First-principles data

orthorhombic EuCaGe (Pnma) / PBE+U / length of lattice vector a: 8.045 Å / cell parameter along the b axis: 4.941 Å / c-axis lattice parameter: 9.143 Å